DFT results

r2SCAN+rVV10 gives Ba12P2Sb5 [#12] a P 3p orbital occupancy per atom of 5.0 and an occupied P 3p band centre relative to E_F of -2.17 eV.